Simulation summary

At the ωB97M-V/SMD//B3LYP-D4 level, the third transition state in the aqueous cleavage of the Si-N bond of Si(NHSiH3)2F-NHSiH3 (a cluster model of silicon nitride) by water (helped by F⁻) (3 further explicit waters, etchant at 1 mol/L, associative path; at this point: Si-N breaks) shows a Si-N Wiberg bond order (bond to the leaving group) of 0.19, an intrinsic atomic orbital charge on the central Si of 1.83 e and an intrinsic atomic orbital charge on the leaving N of -0.99 e. According to ωB97M-V/SMD//B3LYP-D4, the fourth intermediate in the aqueous cleavage of the Si-N bond of SiF3-N(SiH3)2 (a cluster model of silicon nitride) by water (helped by H2SO4) (3 further explicit waters, etchant at 1 mol/L, its parts already together, associative path; at this point: adduct) has a Si-N Wiberg bond order (bond to the leaving group) of 0.44, an intrinsic atomic orbital charge on the central Si of 2.00 e, an intrinsic atomic orbital charge on the leaving N of -1.10 e and a Si-O Wiberg bond order (new bond) of 0.72. At the ωB97M-V/SMD//B3LYP-D4 level, the third intermediate in the aqueous cleavage of the Si-N bond of Si(OSiH3)2(OH)-NHSiH3 (a cluster model of silicon oxynitride) by water (3 further explicit waters, in pure water, associative path; at this point: adduct) shows a Si-N Wiberg bond order (bond to the leaving group) of 0.37, an intrinsic atomic orbital charge on the central Si of 1.85 e and an intrinsic atomic orbital charge on the leaving N of -0.93 e. At the ωB97M-V/SMD//B3LYP-D4 level, the fifth transition state in the aqueous cleavage of the Si-N bond of Si(NH2)2F-NHSiH3 (a cluster model of silicon nitride) by H3PO4 (1 further explicit water, etchant at 1 mol/L, associative path; at this point: H transfer) shows a Si-N Wiberg bond order (bond to the leaving group) of 0.58, an intrinsic atomic orbital charge on the central Si of 1.79 e and an intrinsic atomic orbital charge on the leaving N of -1.08 e.